We ran transition-state theory on r2SCAN+rVV10 on bis(acetylacetonato)dioxomolybdenum adsorbed on a full inhibitor layer of butanethiol (bound by BuSH → C4H9S* + ½ H2; 6.1 per nm²) on bare W(110) (1.48 nm² cell, gas at 10 Pa) (remark: not checked against measurements; with estimated vibrations) and found that its common logarithm of the fraction of sites occupied by the intact molecule at equilibrium at 250 °C, disregarding reactions is -8.8. When H2 adsorbed on amorphous HfO2 with 6.7 OH per nm², carrying the product of O-H* + Ru(EtCp)(dmpd) → O-Ru(EtCp)* + Hdmpd (1.19 nm² cell, gas at 10 Pa) is calculated with transition-state theory on rev-vdW-DF2//r2SCAN+rVV10 (remark: not checked against measurements; one patch of a glass that a learned potential made; the reference surface relaxed to a lower form), the common logarithm of the fraction of sites occupied by the intact molecule at equilibrium at 250 °C, disregarding reactions is -9.3. When GaCl3 adsorbed on a full inhibitor layer of aniline (bound by aniline + OH* → C6H6N* + H2O; 4.5 per nm²), less one molecule per cell, on amorphous Al$_2$O$_3$ with 7.2×10¹⁴ OH/cm² (1.11 nm² cell, gas at 10 Pa) is calculated with transition-state theory on ωB97M-V//r2SCAN+rVV10 (remark: not checked against measurements; it binds more strongly between the inhibitors; one patch of a glass that a learned potential made; rates may be too high at low temperature; the slab has a lower form; with estimated vibrations), the common logarithm of the fraction of sites occupied by the intact molecule at equilibrium at 250 °C, disregarding reactions is -1.9. When tricarbonyl(trimethylenemethane)ruthenium adsorbed on a full inhibitor layer of benzoic acid (bound by PhCOOH → C7H5O2* + ½ H2; 5.6 per nm²), less one molecule per cell, on pristine TiN(100) (1.78 nm² cell, gas at 10 Pa) is calculated with transition-state theory on rev-vdW-DF2//r2SCAN+rVV10 (remark: not checked against measurements; with estimated vibrations), the common logarithm of the fraction of sites occupied by the intact molecule at equilibrium at 250 °C, disregarding reactions is -11.3.